{"compound": "Sr2FeAlO6", "space_group": "P4/mmm", "system": "neutral O vacancy (next to 1 Al and 1 Fe), 40-atom cell, from the pure elements", "method": "r2SCAN", "remark": "doubtful: it includes the strain energy of another functional's geometry", "formation enthalpy [eV]": 0.8}
{"compound": "rhombohedral AsGa₇P₂Sb₄", "space_group": "R3m, No. 160", "system": "neutral P vacancy (VP) (site 2 of 2), 42-atom cell, chemical potentials of the pure elements", "method": "HSE06", "remark": "doubtful: it includes the strain energy of another functional's geometry", "formation enthalpy [eV]": 2.8}
{"compound": "trigonal Ni₂Si₆Ti", "space_group": "P-3m1, No. 164", "system": "neutral Ni vacancy (VNi), 36-atom cell, chemical potentials of the pure elements", "method": "PBEsol", "formation enthalpy [eV]": 2.3}
{"compound": "trigonal PtSeTe", "space_group": "P3m1, No. 156", "system": "neutral Te vacancy (VTe) (site 4 of 4), 36-atom cell, chemical potentials of the pure elements", "method": "r2SCAN+SOC", "remark": "doubtful: it includes the strain energy of another functional's geometry", "formation enthalpy [eV]": 1.4}
{"compound": "monoclinic CoFe₄Ni₁₁", "space_group": "C2/m, No. 12", "system": "neutral Ni-on-Fe antisite (NiFe) (next to 1 Co and 11 Ni), 48-atom cell, chemical potentials of the pure elements", "method": "r2SCAN", "formation enthalpy [eV]": 0.7}
{"compound": "trigonal Al₂BaMgZn₂", "space_group": "P-3m1, No. 164", "system": "neutral Mg vacancy (VMg), 24-atom cell, chemical potentials of the pure elements", "method": "r2SCAN+D3(BJ)+SOC", "remark": "doubtful", "formation enthalpy [eV]": 1.1}
{"compound": "orthorhombic AlAs₂In₃Sb₂", "space_group": "Pmm2, No. 25", "system": "neutral As vacancy (VAs) (next to 2 Al and 2 In), 32-atom cell, chemical potentials of the pure elements", "method": "HSE06", "remark": "doubtful: it includes the strain energy of another functional's geometry", "formation enthalpy [eV]": 3.4}
{"compound": "orthorhombic Fe₃Ni₄Pt", "space_group": "Pmmm, No. 47", "system": "neutral Ni-on-Pt antisite (NiPt), 32-atom cell, chemical potentials of the pure elements", "method": "PET-OMat-S (machine-learned potential)", "formation enthalpy [eV]": 0.1}
{"compound": "triclinic HS₂Sb", "space_group": "P-1, No. 2", "system": "neutral S vacancy (VS) (next to 1 Sb), 32-atom cell, chemical potentials of the pure elements", "method": "LDA", "remark": "doubtful: it includes the strain energy of another functional's geometry", "formation enthalpy [eV]": 1.5}
{"compound": "orthorhombic FeGaV₂", "space_group": "Ama2, No. 40", "system": "neutral vanadium-on-Fe antisite, 32-atom cell, chemical potentials of the pure elements", "method": "MACE-MPA-0 (machine-learned potential)", "formation enthalpy [eV]": 0.0}
{"compound": "tetragonal Al₄IrPt₃Sr₂", "space_group": "P-4m2, No. 115", "system": "neutral Ir self-interstitial (Irᵢ), 30-atom cell, chemical potentials of the pure elements", "method": "MS0", "remark": "doubtful: it includes the strain energy of another functional's geometry", "formation enthalpy [eV]": 2.2}
{"compound": "trigonal AsGa₃N₂", "space_group": "P3m1, No. 156", "system": "neutral As vacancy (VAs) (site 1 of 2), 36-atom cell, chemical potentials of the pure elements", "method": "PET-OMat-S (machine-learned potential)", "formation enthalpy [eV]": -2.2}
{"compound": "hexagonal BaMg₆Zn₄", "space_group": "P-6m2, No. 187", "system": "neutral Zn vacancy (VZn) (9-fold site), 33-atom cell, chemical potentials of the pure elements", "method": "r2SCAN", "formation enthalpy [eV]": 1.0}
{"compound": "triclinic CdPb₃Se₆Sn₂", "space_group": "P1, No. 1", "system": "neutral Cd-on-Pb antisite (CdPb) (site 3 of 3), 24-atom cell, chemical potentials of the pure elements", "method": "MS1", "remark": "doubtful: it includes the strain energy of another functional's geometry", "formation enthalpy [eV]": 0.2}
{"compound": "tetragonal Al₈Mn₄Sc", "space_group": "I4/mmm, No. 139", "system": "neutral Mn vacancy (VMn), 26-atom cell, chemical potentials of the pure elements", "method": "TM", "remark": "doubtful: it includes the strain energy of another functional's geometry", "formation enthalpy [eV]": 2.1}
{"compound": "monoclinic Ge₃Sn₂", "space_group": "Cm, No. 8", "system": "neutral Ge vacancy (VGe) (next to 3 Ge and 1 Sn), 30-atom supercell, Sn-rich conditions", "method": "AM05", "remark": "doubtful: it includes the strain energy of another functional's geometry", "formation enthalpy [eV]": 1.0}
{"compound": "Ta3RuSe8", "space_group": "Cm", "system": "neutral Ta vacancy (site 1 of 2), 24-atom cell, from the pure elements", "method": "PET-OMAD-S (machine-learned potential)", "remark": "doubtful: it includes the strain energy of another functional's geometry", "formation enthalpy [eV]": 4.7}
{"compound": "tetragonal Al₂As₆In₅P", "space_group": "I-4m2, No. 119", "system": "neutral In-on-As antisite (InAs) (site 1 of 3), 28-atom cell, chemical potentials of the pure elements", "method": "r2SCAN", "formation enthalpy [eV]": 2.9}
{"compound": "tetragonal AgLa₄Mg₃", "space_group": "P4/mmm, No. 123", "system": "neutral Ag vacancy (VAg), 32-atom cell, chemical potentials of the pure elements", "method": "HSE06", "remark": "doubtful: it includes the strain energy of another functional's geometry", "formation enthalpy [eV]": 1.3}
{"compound": "monoclinic BaIn₈Mg₄", "space_group": "C2/m, No. 12", "system": "neutral Mg self-interstitial (Mgᵢ), 26-atom cell, chemical potentials of the pure elements", "method": "PBEsol", "remark": "doubtful", "formation enthalpy [eV]": 0.8}
{"compound": "Y2Pd6B", "space_group": "P4/mmm", "system": "neutral Pd vacancy (13-fold site), 36-atom cell, from the pure elements", "method": "rMS-RPBEl", "remark": "doubtful: it includes the strain energy of another functional's geometry", "formation enthalpy [eV]": 2.1}
{"compound": "triclinic CsF₆GaSn", "space_group": "P1, No. 1", "system": "neutral F self-interstitial (Fᵢ), 27-atom cell, chemical potentials of the pure elements", "method": "r2SCAN", "remark": "doubtful: it includes the strain energy of another functional's geometry", "formation enthalpy [eV]": -2.0}
{"compound": "Ca2NiZn7", "space_group": "P-4m2", "system": "neutral Ca vacancy, 30-atom cell, from the pure elements", "method": "SevenNet-l3i5 (machine-learned potential)", "formation enthalpy [eV]": 2.4}
{"compound": "orthorhombic AsMgRu", "space_group": "Pnma, No. 62", "system": "neutral O in an interstitial position (Oᵢ), 24-atom cell, chemical potentials of the pure elements", "method": "PBEsol", "formation enthalpy [eV]": -1.7}
{"compound": "Ca2MgPt4Ge3", "space_group": "C222", "system": "neutral Pt vacancy (site 2 of 3), 30-atom cell, from the pure elements", "method": "vdW-DF2", "remark": "doubtful: it includes the strain energy of another functional's geometry", "formation enthalpy [eV]": 0.1}
{"compound": "BaSr2AlO", "space_group": "Pmmm", "system": "neutral O vacancy, 30-atom cell, from the pure elements", "method": "r2SCAN+rVV10", "formation enthalpy [eV]": 6.7}
{"compound": "monoclinic BaCrCuTe₃", "space_group": "P2₁/m, No. 11", "system": "neutral Te vacancy (VTe) (next to 1 Cr and 3 Cu), 24-atom cell, chemical potentials of the pure elements", "method": "BEEF-vdW", "remark": "doubtful: it includes the strain energy of another functional's geometry", "formation enthalpy [eV]": 2.2}
{"compound": "hexagonal Cd₃SSe₂", "space_group": "P6₃mc, No. 186", "system": "neutral Cd self-interstitial (Cdᵢ), 48-atom cell, chemical potentials of the pure elements", "method": "r2SCAN", "remark": "doubtful", "formation enthalpy [eV]": 2.0}
{"compound": "cubic Ag₇Pt", "space_group": "Fm-3m, No. 225", "system": "neutral N in an interstitial position (Nᵢ), 32-atom supercell, Pt-rich conditions", "method": "r2SCAN+SOC", "remark": "doubtful: it includes the strain energy of another functional's geometry", "formation enthalpy [eV]": 3.0}
{"compound": "monoclinic SeTe₇Zn₈", "space_group": "Cm, No. 8", "system": "neutral Zn vacancy (VZn) (site 4 of 6), 32-atom cell, chemical potentials of the pure elements", "method": "SevenNet-0+D3(BJ) (machine-learned potential)", "formation enthalpy [eV]": 1.5}
{"compound": "orthorhombic Al₂NP", "space_group": "Pmn2₁, No. 31", "system": "neutral O in an interstitial position (Oᵢ), 32-atom cell, chemical potentials of the pure elements", "method": "r2SCAN+rVV10", "remark": "doubtful: it includes the strain energy of another functional's geometry", "formation enthalpy [eV]": -2.9}
{"compound": "orthorhombic In₄Ir₂Y₅", "space_group": "Pbam, No. 55", "system": "neutral In-on-Ir antisite (InIr), 44-atom cell, chemical potentials of the pure elements", "method": "PET-OMAD-S (machine-learned potential)", "formation enthalpy [eV]": 1.0}